DFT results

formula; symmetry; case; theory; remark; ⁹¹Zr Fermi contact term A_iso [MHz]
monoclinic ZrO2; -; Zr_i, charge -1, spin 1/2, about C1 symmetry, nucleus: Zr with 7 O at 2.04 to 2.34 Å, 4.19 Å from the atom with the most spin; HSE06; "hardly checked against measurements for such a metal; much of the isotropic part may be the PAW potential's error; the isotropic part is numerically unsure by about 3 MHz; the orbital term is left out, and may be large; the isotropic part lacks core polarization"; -9.51
ordered Hf0.5Zr0.5O2; Pc, no. 7; N_i, polar orthorhombic phase, Hf and Zr in alternate (001) planes, charge +2, spin 1/2, about C1 symmetry, nucleus: Zr with 6 O at 2.06 to 2.25 Å and 1 N at 2.16 Å, 2.16 Å from the atom with the most spin; HSE06; "the isotropic part is numerically unsure by about 3 MHz; the isotropic part lacks core polarization"; 5.66
zircon (ZrSiO4); -; V_Si, charge -1, spin 1/2, about C1 symmetry, nucleus: Zr with 8 O at 1.98 to 2.39 Å, 3.21 Å from the atom with the most spin; HSE06; "the state is in doubt; the isotropic part is numerically unsure by about 3 MHz; the isotropic part lacks core polarization"; 3.47